Simulation summary

Formula, Case, Method, Result
gaseous AuI2, name: gold diiodide, ωB97X-D3(BJ), Hirshfeld charge on the Au atom 0.17 e; Hirshfeld charge on each I atom -0.09 e; Hirshfeld spin population on the Au atom 0.21; Hirshfeld spin population on each I atom 0.39
gaseous AuCl3⁺, "doublet, rearranged, cation of: gold trichloride", ωB97X-D3(BJ), Hirshfeld charge on the Au atom 0.43 e; least positive Hirshfeld charge on one Cl atom 0.16 e; most positive Hirshfeld charge on one Cl atom 0.21 e; Hirshfeld spin population on the Au atom 0.24; lowest Hirshfeld spin population on one Cl atom 0.00; highest Hirshfeld spin population on one Cl atom 0.74
gaseous Au(C2H4)⁺, "singlet, cation of: (ethylene)gold", ωB97X-D3(BJ), Hirshfeld charge on the Au atom 0.65 e; Hirshfeld charge on the ethylene ligand 0.35 e
gaseous AuI, name: gold monoiodide, ωB97X-D3(BJ), Hirshfeld charge on the Au atom 0.22 e; Hirshfeld charge on the I atom -0.22 e
gaseous AuCl(PH3)⁺, "doublet, cation of: chloro(phosphine)gold", ωB97X-D3(BJ), Hirshfeld charge on the Au atom 0.33 e; Hirshfeld charge on the Cl atom 0.21 e; Hirshfeld charge on the phosphine ligand 0.46 e; Hirshfeld spin population on the Au atom 0.17; Hirshfeld spin population on the Cl atom 0.81; Hirshfeld spin population on the phosphine ligand 0.01
gaseous AuF3⁻, "doublet, anion of: gold trifluoride", ωB97X-D3(BJ), Hirshfeld charge on the Au atom 0.35 e; least positive Hirshfeld charge on one F atom -0.45 e; most positive Hirshfeld charge on one F atom -0.44 e; Hirshfeld spin population on the Au atom 0.64; lowest Hirshfeld spin population on one F atom 0.05; highest Hirshfeld spin population on one F atom 0.26
gaseous AuMe3, name: trimethylgold, ωB97X-D3(BJ), Hirshfeld charge on the Au atom 0.48 e; least positive Hirshfeld charge on one methyl ligand -0.26 e; most positive Hirshfeld charge on one methyl ligand 0.04 e
gaseous AuF, name: gold monofluoride, ωB97X-D3(BJ), Hirshfeld charge on the Au atom 0.36 e; Hirshfeld charge on the F atom -0.36 e